Calculated properties

| Crystal | Symmetry | Method | Density [g/cm³] | Energy above competing phases [meV/atom] | Cohesive energy [eV/atom] | States at Fermi level [per eV per atom] |
|---|---|---|---|---|---|---|
| monoclinic Pt4Au5P | #12 | DFT (r2SCAN) | 18.10 | 17 | 4.46 | 0.33 |